{"compound": "cubic calcium difluoride", "system": "interstitial S, in the lowest-lying minimum on its diffusion path", "method": "PBEsol", "remark": "a rival form or path lies close; not checked against measurements", "Ω_rel for q = +2 with EF at the valence-band maximum [Å3]": 29.4, "trace of the relaxation volume tensor for q = +2, EF at the CBM [Å3]": 51.0}
{"compound": "NiAl", "space_group": "Pm-3m", "system": "interstitial He, most stable site, He next to 1 Ni and 1 Al", "method": "r2SCAN", "remark": "rough, from a coarse k-mesh", "relaxation volume ΔV_rel [Å3]": 10.3}
{"compound": "zinc-blende boron nitride", "system": "interstitial Al, in the lowest-lying minimum on its diffusion path", "method": "r2SCAN", "remark": "not checked against measurements", "Ω_rel for q = +3 with EF at the valence-band maximum [Å3]": 16.4, "trace of the relaxation volume tensor for q = +3, EF at the CBM [Å3]": 18.0}
{"compound": "zircon-type ZrSiO4", "system": "defect pair of a F-on-O substitution and a Zr vacancy defect, energetically preferred configuration in each charge state", "method": "DD-r2SCAN", "remark": "not checked against measurements", "Ω_rel for q = -3 with EF at the valence-band maximum [Å3]": 9.2, "trace of the relaxation volume tensor for q = -3, EF at the CBM [Å3]": -3.7, "dE_f/dε_∥ ((001) biaxial strain, tension positive, charge state -3, EF = E_VBM) [meV/%]": -92, "rate of change of the formation energy with uniaxial-stress tensile strain along [100], q = -3, Fermi energy at the valence band edge, lowest value over orientations [meV/%]": -52, "maximum strain derivative of the defect formation energy over orientations, uniaxial tension along [100], charge state -3, Fermi level at the VBM [meV/%]": -36}